Computed values

[r²SCAN] MgHgS2 (R3m): minimum optical phonon frequency ω_min at the Γ point (imaginary modes negative) = 43.99 cm^-1
[LDA] tetragonal InS (I4/mcm): minimum optical phonon frequency ω_min at the Γ point (imaginary modes negative) = -64.37 cm^-1
[PBEsol] SnSe, 2D sheet, at the lattice parameters of GeSe: minimum optical phonon frequency ω_min at the Γ point (imaginary modes negative) = 29.66 cm^-1
[AM05] GeS (R3m): minimum optical phonon frequency ω_min at the Γ point (imaginary modes negative) = 103.3 cm^-1
[vdW-DF-cx] rhombohedral MgGeN2 (R3m), +1.5% isotropic strain within the (0001) plane: minimum optical phonon frequency ω_min at the Γ point (imaginary modes negative) = 150.8 cm^-1
[MACE-MPA-0 (machine-learned potential)] tetragonal Ba2PbWO6 (I4/m): minimum optical phonon frequency ω_min at the Γ point (imaginary modes negative) = -67.79 cm^-1
[r2SCAN+D4] hexagonal AlP (P63mc), at a pressure of 10 GPa: minimum optical phonon frequency ω_min at the Γ point (imaginary modes negative) = 91.50 cm^-1, one-third of the trace of the high-frequency dielectric tensor = 7.397 [observed: AlP (F-43m) at ambient pressure: electronic permittivity 7.5 (300 K)]
[PBE] wurtzite HgTe (P63mc), at the lattice parameters of CdTe: minimum optical phonon frequency ω_min at the Γ point (imaginary modes negative) = 17.22 cm^-1
[PBE] tetragonal SnWO5 (I4mm): minimum optical phonon frequency ω_min at the Γ point (imaginary modes negative) = -162.2 cm^-1
[EAM (force field)] Ni2PtPd (Pmmm): minimum optical phonon frequency ω_min at the Γ point (imaginary modes negative) = 82.28 cm^-1
[PBEsol] hexagonal MoN (P63/mmc): minimum optical phonon frequency ω_min at the Γ point (imaginary modes negative) = 116.0 cm^-1
[r²SCAN] trigonal Co2Pd (P-3m1), -3% isotropic strain within the (0001) plane: minimum optical phonon frequency ω_min at the Γ point (imaginary modes negative) = 92.71 cm^-1